DFT results

| Crystal | Symmetry | Theory | Calculated E_gap [eV] |
|---|---|---|---|
| CrI₃Rb | C2/m | HSE12 | 2.6 |